{"formula": "AgAuMgBa", "sg": "R3m", "case": "neutral Ba-site vacancy (V_Ba), 32-atom cell, from the pure elements", "xc": "HSE06", "remark": "doubtful: it includes the strain energy of another functional's geometry", "E_form [eV]": 2.44}
{"formula": "Zn2YBaGe2(11-20) surface", "sg": "P-3m1", "case": "8.5 Å film", "xc": "r2SCAN+SOC", "DOS within ~0.2 eV of EF [states/eV per atom]": 0.666}